Within TM, InAl3N3Sb (P3m1) is found to have a near-Fermi-level density of states (DOS, window half-width ≈ 0.2 eV) of 0.128 states/eV per atom.

Within SCAN, ScAg2Ga (P4/mmm) (on the lattice of ScPd2Ga) is found to have a near-Fermi-level density of states (DOS, window half-width ≈ 0.2 eV) of 0.360 states/eV per atom and an average Fermi velocity of 6.332 10⁵ m/s.

Within PBEsol, AlMo₂W (P4₂/mmc, tetragonal) is found to have a near-Fermi-level density of states (DOS, window half-width ≈ 0.2 eV) of 0.438 states/eV per atom, a shear modulus (VRH average) of 137.2 GPa, a VRH Young's modulus of 347.7 GPa, a c11 of 477.5 GPa, a c12 of 140.6 GPa and a c13 of 127.1 GPa.

LaAl2Si2 (P-3m1) (+3% biaxial strain in the (0001) plane) was studied in r²SCAN, where its near-Fermi-level density of states (DOS, window half-width ≈ 0.2 eV) equals 0.353 states/eV per atom, its energy difference ΔE with respect to the unstrained lattice equals 14.06 meV per atom and its average in-plane stress (σ_xx + σ_yy)/2 (tensile > 0) equals 3.382 GPa.

Within WC, ordered Hf₀.₅Ti₀.₅Ge (R3̄m, rhombohedral) is found to have a near-Fermi-level density of states (DOS, window half-width ≈ 0.2 eV) of 0.294 states/eV per atom and an average Fermi velocity of 3.905 10⁵ m/s.

VHf₂S₂Se₄ (P3m1, trigonal) (lattice fixed to that of Hf₂ZrS₂Se₄) was studied in LDA, where its near-Fermi-level density of states (DOS, window half-width ≈ 0.2 eV) equals 0.459 states/eV per atom, its spin polarization near E_F equals 82.48 % and its largest on-site spin moment equals 1.226 μB.

Within HSE06, Mg3TiAg4 (P4/mmm) (on the lattice of Mg3ScAg4) is found to have a near-Fermi-level density of states (DOS, window half-width ≈ 0.2 eV) of 0.483 states/eV per atom.

Within PBEsol, SnSi6C (P3m1) is found to have a near-Fermi-level density of states (DOS, window half-width ≈ 0.2 eV) of 0.187 states/eV per atom.

W₂Ta₃ (R3̄m, rhombohedral) was studied in LDA, where its near-Fermi-level density of states (DOS, window half-width ≈ 0.2 eV) equals 0.804 states/eV per atom.

MgNiO2 (I41/amd) was studied in AM05 (remark: not the ground state), where its near-Fermi-level density of states (DOS, window half-width ≈ 0.2 eV) equals 0.435 states/eV per atom, its spin polarization near E_F equals 8.70 % and its largest on-site spin moment equals 0.923 μB.

Within r2SCAN+SOC, Ti2In (Cmcm) is found to have a near-Fermi-level density of states (DOS, window half-width ≈ 0.2 eV) of 0.857 states/eV per atom.

AuSn2Sb (R-3m) was studied in v2-sregTM, where its near-Fermi-level density of states (DOS, window half-width ≈ 0.2 eV) equals 0.418 states/eV per atom and its average Fermi velocity equals 9.921 10⁵ m/s.

Within rVV10, AlIn₂As₂N (Imm2, orthorhombic) is found to have a near-Fermi-level density of states (DOS, window half-width ≈ 0.2 eV) of 0.126 states/eV per atom.

rutile-type RuO₂ ((110) in-plane biaxial strain of +3%, no out-of-plane cell relaxation) was studied in r²SCAN, where its near-Fermi-level density of states (DOS, window half-width ≈ 0.2 eV) equals 0.539 states/eV per atom, its energy difference ΔE with respect to the unstrained lattice equals 40.78 meV per atom and its average in-plane stress (σ_xx + σ_yy)/2 (tensile > 0) equals 19.37 GPa.

NiS₂ (P3̄m1, trigonal) (lattice fixed to that of NiSe₂) was studied in r2SCAN+rVV10, where its near-Fermi-level density of states (DOS, window half-width ≈ 0.2 eV) equals 0.492 states/eV per atom and its average Fermi velocity equals 3.187 10⁵ m/s.

Cu₃Ta (Fm3̄m, cubic) was studied in LDA, where its near-Fermi-level density of states (DOS, window half-width ≈ 0.2 eV) equals 0.346 states/eV per atom and its average Fermi velocity equals 4.575 10⁵ m/s.

Within LDA, BaAgO2 (P4/mmm) is found to have a near-Fermi-level density of states (DOS, window half-width ≈ 0.2 eV) of 0.184 states/eV per atom and an average Fermi velocity of 7.270 10⁵ m/s.

Within WC, AuSbS (Pmn2₁, orthorhombic) is found to have a near-Fermi-level density of states (DOS, window half-width ≈ 0.2 eV) of 0.220 states/eV per atom.

AlCo₃V₂ (P4/mmm, tetragonal) was studied in PBEsol, where its near-Fermi-level density of states (DOS, window half-width ≈ 0.2 eV) equals 0.823 states/eV per atom, its spin polarization near E_F equals 58.92 %, its shear modulus (VRH average) equals 89.81 GPa, its VRH Young's modulus equals 235.3 GPa, its c11 equals 273.2 GPa and its c12 equals 172.6 GPa.

NbCd3 (Pm-3m) (on the lattice of NbIr3) was studied in HSE06, where its near-Fermi-level density of states (DOS, window half-width ≈ 0.2 eV) equals 0.257 states/eV per atom and its average Fermi velocity equals 6.975 10⁵ m/s.

CuSiP₂ (P4̄m2, tetragonal) was studied in r2SCAN-L, where its near-Fermi-level density of states (DOS, window half-width ≈ 0.2 eV) equals 0.359 states/eV per atom and its average Fermi velocity equals 4.574 10⁵ m/s.

GaPt₂Mg (P4/mmm, tetragonal) was studied in LDA, where its near-Fermi-level density of states (DOS, window half-width ≈ 0.2 eV) equals 0.221 states/eV per atom.

Zr2PdSb3 (P-4m2) was studied in MS-B86bl, where its near-Fermi-level density of states (DOS, window half-width ≈ 0.2 eV) equals 0.531 states/eV per atom.

Within PBEsol, V₃B₄ (Immm, orthorhombic) (-1% [100] uniaxial strain) is found to have a near-Fermi-level density of states (DOS, window half-width ≈ 0.2 eV) of 0.403 states/eV per atom, an energy difference ΔE with respect to the unstrained lattice of 1.604 meV per atom and a σ (uniaxial, tension positive) of -6.227 GPa.